Crystal; Space group; Theory; Hole eff. mass (directional harmonic avg.) [m_0]
Ba5OSe4; Immm; r²SCAN; 0.598